compound  space group  case  theory  result
Ga6Al2P5Sb3  R3m  -0.8% biaxial strain in the (11-20) plane  PET-OMAD-S (machine-learned potential)  energy relative to the unstrained cell 1.217 meV/atom; mean in-plane stress, positive in tension -1.052 GPa
Pt5NiSnSi2  I-4m2  at the lattice parameters of Pt5NiGeSi2  AM05  density of states within about 0.2 eV of the Fermi level 0.325 states/eV per atom
SO2  Aea2  at 6 GPa  HSE06+D3  calculated band gap 3.56 eV
HfZr2S5Te  P1  -  GLLB-SC  calculated band gap 1.55 eV